DFT results

With PET-OMAD-S (machine-learned potential), we obtain for C4Hf3Ti3 [No. 156] a cell volume per atom of 13.6 Å^3/atom.